First-principles data

crystal	symmetry	theory	result
GaAl5P6	C222	DFT (PBEsol)	shear modulus (Hill average) 46.85 GPa; Young's modulus (Hill average) 119.1 GPa; Poisson's ratio (Hill average) 0.271; Vickers hardness (empirical estimate) 7.074 GPa; longitudinal speed of sound in a polycrystal 7.505 km/s
TiNbAl2	P4/mmm	PET-OMat-S (machine-learned potential)	shear modulus (Hill average) 64.60 GPa; Young's modulus (Hill average) 166.3 GPa; elastic constant C11 177.5 GPa; elastic constant C12 138.8 GPa; elastic constant C13 88.66 GPa; elastic constant C33 187.7 GPa
ScTiSnN	P$\bar{3}$m1, no. 164	PET-OMAD-S (machine-learned potential)	shear modulus (Hill average) 70.98 GPa; Young's modulus (Hill average) 178.0 GPa; elastic constant C11 207.9 GPa; elastic constant C12 77.77 GPa; elastic constant C13 73.65 GPa; elastic constant C33 217.6 GPa
NaLiBe$_{2}$P$_{2}$	P$\bar{3}$m1, no. 164	PET-OMat-S (machine-learned potential)	shear modulus (Hill average) 40.97 GPa; Young's modulus (Hill average) 98.43 GPa; elastic constant C11 189.1 GPa; elastic constant C12 47.50 GPa; elastic constant C13 9.40 GPa; elastic constant C33 64.38 GPa
La$_{4}$SbAs$_{3}$	Pm$\bar{3}$m, no. 221	DFT (LDA)	shear modulus (Hill average) 40.17 GPa; Young's modulus (Hill average) 101.4 GPa; highest zone-centre vibration of the computed cell 173.4 cm⁻¹; energy of mixing from LaSb and LaAs in the Fm-3m structure 36.76 meV/atom; Poisson's ratio (Hill average) 0.262; longitudinal speed of sound in a polycrystal 4.406 km/s
Fr2CuAgS3O	Cm	HISS	shear modulus (Hill average) 4.08 GPa; Young's modulus (Hill average) 11.31 GPa; highest zone-centre vibration of the computed cell 562.8 cm⁻¹; Poisson's ratio (Hill average) 0.387; longitudinal speed of sound in a polycrystal 2.232 km/s; transverse speed of sound in a polycrystal 0.959 km/s
MgGa$_{5}$O$_{8}$	F$\bar{4}$3m, no. 216	MACE-MPA-0 (machine-learned potential)	shear modulus (Hill average) 66.52 GPa; Young's modulus (Hill average) 172.5 GPa; elastic constant C11 196.1 GPa; elastic constant C12 113.6 GPa; elastic constant C44 91.64 GPa; Poisson's ratio (Hill average) 0.296
In$_{4}$Al$_{3}$Sb$_{3}$As$_{4}$	R3m, no. 160	PET-OMat-S (machine-learned potential)	shear modulus (Hill average) 24.52 GPa; Young's modulus (Hill average) 62.69 GPa; elastic constant C11 81.50 GPa; elastic constant C12 30.01 GPa; elastic constant C13 26.68 GPa; elastic constant C33 94.79 GPa
SrGa2Se2Te2	Cccm	DFT (PBEsol)	shear modulus (Hill average) 17.72 GPa; Young's modulus (Hill average) 44.42 GPa; Poisson's ratio (Hill average) 0.253; longitudinal speed of sound in a polycrystal 3.216 km/s; transverse speed of sound in a polycrystal 1.849 km/s
AgHgPS4	Pc	PET-OMAD-S+D3(BJ) (machine-learned potential)	shear modulus (Hill average) 20.10 GPa; Young's modulus (Hill average) 52.34 GPa; Poisson's ratio (Hill average) 0.302; longitudinal speed of sound in a polycrystal 3.575 km/s; transverse speed of sound in a polycrystal 1.903 km/s; elastic Debye temperature 233.2 K
AsOBr	P4/nmm, no. 129	SevenNet-0+D3(BJ) (machine-learned potential)	shear modulus (Hill average) 13.99 GPa; Young's modulus (Hill average) 37.79 GPa; elastic constant C11 127.1 GPa; elastic constant C12 90.26 GPa; elastic constant C13 12.90 GPa; elastic constant C33 29.36 GPa
CaMg$_{2}$Au$_{2}$	I4/mmm, no. 139	PET-MAD-S 1.6 (machine-learned potential)	shear modulus (Hill average) 17.77 GPa; Young's modulus (Hill average) 48.64 GPa; elastic constant C11 71.84 GPa; elastic constant C12 50.29 GPa; elastic constant C13 55.02 GPa; elastic constant C33 102.6 GPa
TiNbRu$_{2}$	Cmcm, no. 63	PET-OMat-S (machine-learned potential)	shear modulus (Hill average) 66.07 GPa; Young's modulus (Hill average) 179.8 GPa; Poisson's ratio (Hill average) 0.361; longitudinal speed of sound in a polycrystal 5.722 km/s; transverse speed of sound in a polycrystal 2.672 km/s; elastic Debye temperature 360.1 K
GaAlPSb	P3m1	PET-OMat-S (machine-learned potential)	shear modulus (Hill average) 31.22 GPa; Young's modulus (Hill average) 79.43 GPa; elastic constant C11 106.4 GPa; elastic constant C12 40.46 GPa; elastic constant C13 26.74 GPa; elastic constant C33 122.2 GPa
PbZrF$_{6}$ (lead hexafluorozirconate)	Fm$\bar{3}$m, no. 225	PET-MAD-S 1.6 (machine-learned potential)	shear modulus (Hill average) 14.07 GPa; Young's modulus (Hill average) 38.62 GPa; elastic constant C11 126.5 GPa; elastic constant C12 12.30 GPa; elastic constant C44 2.39 GPa; Poisson's ratio (Hill average) 0.372
ScGaAl$_{2}$N$_{4}$	P3m1, no. 156	PET-OMat-S (machine-learned potential)	shear modulus (Hill average) 83.76 GPa; Young's modulus (Hill average) 214.9 GPa; elastic constant C11 297.9 GPa; elastic constant C12 107.4 GPa; elastic constant C13 97.21 GPa; elastic constant C33 287.7 GPa